Calculated properties

Al8LaMg3 (P3m1) by HSE06 → bulk modulus 65 GPa